Simulation summary

[DFT-r2SCAN] MnFe3Al4 (I4/mmm): calculated density = 5.35 g/cc, energy relative to competing phases = 61 meV atom⁻¹, energy of cohesion = 4.15 eV/atom, density of states at the Fermi level = 0.45 per eV per atom